## amorphous 4:1:1 indium-gallium-zinc oxide, O atom (neighbours Ga at 1.86 Å (which has 4 O), Zn at 1.96 Å (4 O), In at 2.07 Å (5 O)), defect-free, melt-quenched sample 7, broadened by 1 eV, energy scale aligned to the experimental peak of ZnO
LAK with a full core hole on r²SCAN geometries results
remark: such values missed their lab check; a learned potential made the glass
onset of the O K-edge absorption (where the cross-section reaches 0.25 Mb): 531.90 eV
centroid of the O K-edge absorption (over 528 to 548 eV): 538.65 eV
peak energy of the O K-edge absorption (1st of 3 peaks): 534.5 eV
peak energy of the O K-edge absorption (2nd of 3 peaks): 536.2 eV
peak energy of the O K-edge absorption (3rd of 3 peaks): 544.5 eV

## thermal ALD of Ru on Ru(10-11) from Ru(dmbd)(CO)3, then HCOOH, doses: 10 Pa for 2 s then 100 Pa for 10 s, with 5 s purges, dmbd: 2,3-dimethylbutadiene
a mean-field microkinetic model on RPBE//rev-vdW-DF2 (worse than guessing on published processes) results
remark: this model missed its lab check; the precursor already loosens a ligand as it lands; the model has no sink for the precursor's carbon, so any that stays limits growth; self-limited growth
net Ru growth per cycle (400 °C): 1.2 atoms/nm²

## (100)-oriented freestanding β-Ga2O3 (C2/m) film 6 cation layers thick, Miller indices for a 12.2 × 3.0 × 5.8 Å cell, 2×1 supercell, unpassivated, 1 Sc_Ga per 35 Å² cell, dopants in the central layers
PBEsol on r²SCAN+rVV10 geometries results
remark: not checked against measurements
solution energy (taking up bixbyite Sc2O3 and giving off β-Ga2O3): 0.325 eV per Sc
magnitude of the change on doping in the vacuum-level step: 0.15 eV

## CoCl2(10-14) plus one CoCl2 unit, reaction Co(hfac)2* → Co(hfac)2(g) at the added Co atom (originally bonded to 4 Cl), A = 1.49 nm² per surface cell
HSE06-D3(BJ)//r²SCAN+rVV10 results
remark: not checked against measurements; another spin state is close in energy
desorption energy of the etch product: 1.08 eV

## GaP, substitutional Cd on the Ga site paired with substitutional Zn on the Ga site (Cd_Ga–Zn_Ga), charge -1, spin 1/2, about Cs symmetry, nucleus: P with 2 Ga at 2.31 Å, 1 Zn at 2.36 Å and 1 Cd at 2.55 Å, with the most spin
DD-PBE0 on HSE06 geometries results
net spin on the atom (in its Voronoi cell): 0.261 electrons

## interstitial hydrogen near the Al2O3/Si(001) heterointerface, 7.9 Å into the Si from interface 2, the lower (001) face of Si against Al2O3, bonded to 2 Si at charge +1, bonded to 1 Si at charge -1, Fermi level at the VBM of Si, against H2 molecules
hybrid DFT (HSE06) results
remark: one site in one model; not checked against measurements
formation energy (charge 0): 1.76 eV
formation energy (charge -1): 2.45 eV

## monoclinic HfO2, substitutional Mg on the Hf site paired with the Cu interstitial (Mg_Hf–Cu_i), charge 0, spin 1/2, about C1 symmetry, nucleus: Hf with 7 O at 2.07 to 2.22 Å and 1 Cu at 2.65 Å, 2.65 Å from the atom with the most spin
hybrid DFT (HSE06) results
remark: hardly checked against measurements for such a metal; the isotropic part lacks core polarization
isotropic ¹⁷⁷Hf hyperfine coupling a: -4.38 MHz
axial ¹⁷⁷Hf hyperfine coupling b (A∥ = a + 2b): -0.23 MHz

## amorphous 1:4:1 indium-gallium-zinc oxide, Zn atom (bonded to 4 O; 2.46 Å from the defect) at an O vacancy (charge +2; the missing O was bonded to 2 Ga and 1 Zn; nearest metals Ga at 2.2 Å, Zn at 2.5 Å, Ga at 2.9 Å, Ga at 3.0 Å and Ga at 3.2 Å)
LAK on r²SCAN geometries results
remark: such values missed their lab check; a learned potential made the glass; includes a lasting rearrangement of the glass
quadrupole coupling C_Q of ⁶⁷Zn: 25.9 MHz

## hydroxylated (101) face of α-cristobalite SiO2 with 4.9 OH nm⁻² present as single silanols, band of the antisymmetric C-H stretch of CH3 bonded to N (the higher in wavenumber of 2 such; 5 modes per cell) at the reacting site after the step Mg-O-H* + Hf(NMe2)4 → Mg-O-Hf(NMe2)3* + HNMe2 (earlier: MgCp2 binds at O-H and loses Cp as CpH, then H2O replaces the grafted group's Cp with OH, releasing CpH), A_cell = 1.6 nm²
r²SCAN+rVV10 results
remark: not checked against measurements; the product may have lower forms
infrared intensity (per cell, field normal to the surface): 27 km/mol

## the reaction (CH3)3CNH2* → (CH3)3CNH* + H* on Hf/N-terminated HfN(100)
r²SCAN+rVV10//rev-vdW-DF2 results
remark: the same calculation in rev-vdW-DF2 missed its lab check; the barrier may be too low, as DFT didn't follow the whole path
activation barrier from the adsorbed reactant: 0.95 eV
energy of the transition state relative to the gas-phase reactant: -0.50 eV

## amorphous Ga-Zn-O with Ga:Zn = 1:5, H atom (of a hydroxyl; nearest O at 0.994 and 1.67 Å; its O has Zn at 1.94 Å (which has 4 O), Zn at 2.01 Å (4 O), Zn at 2.10 Å (4 O)) at interstitial H (charge +1; as a hydroxyl; nearest metals Zn at 2.5 Å, Ga at 2.5 Å, Zn at 2.5 Å, Zn at 2.6 Å and Zn at 2.7 Å)
LAK on r²SCAN geometries results
remark: such values missed their lab check, which had only other elements; a learned potential made the glass
quadrupole coupling C_Q of ²H: 0.204 MHz
field-gradient asymmetry η: 0.07

## amorphous InGaZnO4 with 6.9 OH per nm², band of the bend of NH bonded to C and Si (the lower in wavenumber of 2 such; one mode per cell) at the reacting site before the step O-H* + O-SiH2(NHtBu)* → (O)2SiH2* + tBuNH2 (earlier: SiH2(NHtBu)2 binds at O-H and loses NHtBu as tBuNH2), 1.2 nm² cell
rev-vdW-DF2 results
remark: such values missed their lab check in r2SCAN+rVV10; one small patch, and a learned potential made the glass
harmonic wavenumber: 859 cm-1

## AlH(acac)* on Al-terminated Ni2Al3(10-11), acac: acetylacetonate
rev-vdW-DF2 results
remark: this method missed its lab check
formation energy (against Al(s), CH4(g), H2O(g) and H2(g)): 1.64 eV

## SiH3 adsorbed on Si-terminated NiSi2(111) precovered with 7.8 Cl per nm², lateral cell area: 1.15 nm²
RPBE//rev-vdW-DF2 results
remark: the same calculation in rev-vdW-DF2 missed its lab check on clean surfaces; the surface itself rearranges; the layer rearranges into a higher form than its reference, and a lower one may exist
formation energy (against SiH4(g) and H2(g)): 1.76 eV
change in adsorption energy from the clean surface (positive if weaker): 2.05 eV

## HCl adsorbed on Si-terminated PtSi(011) (axes b < a < c) precovered with 7.6 Pt per nm², lateral cell area: 1.58 nm²
rev-vdW-DF2 results
remark: an adsorbed state may be short-lived; the layer has a lower arrangement that the search missed
shortest bond from adsorbate Cl to surface Pt: 2.66 Å
Cl-H bond length within the adsorbate: 1.38 Å

## NiSi (space group Pnma), vacancy-assisted Rh migration, Ni-substitutional, in a pair with V_Ni, axes chosen so that c > a > b
DFT (r2SCAN) results
Bader charge of Rh (at the transition state): -1.05 e
magnetic moment of Rh (at the transition state): 0 μB
relaxation volume (at the transition state): 1.5 Å³
shortest Rh-Si distance (at the transition state): 2.20 Å
shortest Rh-Ni distance (at the transition state): 2.63 Å

## AlClF2* → AlClF* + F* on the Al-terminated NiAl(100) surface
harmonic transition-state theory on r²SCAN+rVV10//rev-vdW-DF2 results
remark: the same calculation in rev-vdW-DF2 missed its lab check on barriers
log10 of the forward rate constant in s⁻¹ (200 °C): 6.9
log10 of the forward rate constant in s⁻¹ (300 °C): 8.0
log10 of the forward rate constant in s⁻¹ (400 °C): 8.8
log10 of the backward rate constant in s⁻¹ (300 °C, per site at unit coverages): 8.6
log10 of the reaction probability per collision from the gas (300 °C): 0.0

## nitrogen vacancy near the Si3N4/Si(001) interface, within non-crystalline Si3N4, 3.7 Å from interface no. 1
HISS results
remark: one site in one model; shallow levels aren't counted
stable charge with the Fermi level at the VBM of Si: 1 e
stable charge with the Fermi level at the CBM of Si: -1 e

## HfSiO4 (space group I41/amd), Fe on Hf's site, net spin 6 μB at charge 0 and 5 μB at charge -1
HISS results
remark: the spin is unsure; such values missed their lab check
effective phonon energy (charge 0, along the 0/-1 configuration coordinate): 32 meV
relaxation energy (charge -1, from the geometry of charge 0): 1.61 eV
Huang Rhys factor (charge -1, from the geometry of charge 0): 44
effective phonon energy (charge -1, along the 0/-1 configuration coordinate): 32 meV
emission width at 0 K (electron capture at charge 0): 0.61 eV

## HfF4 surface with (100) orientation, ligand transfer F* + SiCl3(CH3) → Cl* + SiFCl2(CH3), which hands Cl to a top Hf atom (originally bonded to 6 F), A = 1.52 nm² per surface cell
transition-state theory on rev-vdW-DF2//r²SCAN+rVV10 results
remark: r2SCAN+rVV10 missed its lab check on barriers
log10 of the rate of crossing the barrier in s⁻¹ (from the gas at 1 Torr, per free site, 150 °C): -4.2
log10 of the rate of crossing the barrier in s⁻¹ (from the gas at 1 Torr, per free site, 250 °C): -3.4
log10 of the rate of crossing the barrier in s⁻¹ (from the gas at 1 Torr, per free site, 350 °C): -2.8
log10 of the rate constant of crossing the barrier in s⁻¹ (from the adsorbed state, 150 °C): 2.4
log10 of the rate constant of crossing the barrier in s⁻¹ (from the adsorbed state, 250 °C): 4.2
log10 of the rate constant of crossing the barrier in s⁻¹ (from the adsorbed state, 350 °C): 5.4

## a Si vacancy near the interface of pseudomorphic Si0.5Ge0.5 on Si(001), 7.5 Å into the Si from interface 1, at a site bonded to 4 Si
TASK results
remark: one site in one model; the same calculation in HSE06 missed its lab check
effective correlation energy U (charge +1): 0.05 eV
effective correlation energy U (charge 0): 0.59 eV
effective correlation energy U (charge -1): 0.05 eV

## Ge-Ge bond cleavage by F⁻ in the germanium cluster model GeH2(GeH3)-GeH3 in water, no extra explicit waters, [etchant] = 1 mol/L, direct path with no adduct formed
ωB97M-V/SMD//B3LYP-D4 results
remark: this method missed its lab check; with so few waters the separated reactants lie too high, so the etchant seems too reactive
electronic energy of the reactant complex relative to the separated reactants: -3.7 kJ/mol
electronic energy of the product complex relative to the separated reactants: 37.5 kJ/mol

## 2×1-reconstructed 3C-SiC(001) surface, otherwise fully H-terminated, reaction H(g) + SiH2Cl* → SiH2* + HCl(g) (abstraction by a radical) at a surface Si atom, neighbouring Si capped by H, 1.52 nm² simulation cell
transition-state theory on ωB97M-V//r²SCAN+rVV10 results
remark: r2SCAN+rVV10 missed its lab check on barriers
log10 of the rate of crossing the barrier in s⁻¹ (from the gas at 1 Torr, per free site, 1100 °C): 3.1
log10 of the rate of crossing the barrier in s⁻¹ (from the gas at 1 Torr, per free site, 1350 °C): 3.5
log10 of the rate of crossing the barrier in s⁻¹ (from the gas at 1 Torr, per free site, 1600 °C): 3.9

## A-type La2O3, substitutional Si on the La site paired with substitutional Y on the La site (Si_La–Y_La), charge 0, spin 1/2, about Cs symmetry, nucleus: La with 7 O at 2.35 to 2.76 Å, 3.98 Å from the atom with the most spin, mean of 2 alike
r²SCAN on HSE06 geometries results
remark: this charge is never the stable one; the isotropic part lacks core polarization
isotropic ¹³⁹La hyperfine coupling a: 24.0 MHz
axial ¹³⁹La hyperfine coupling b (A∥ = a + 2b): -0.47 MHz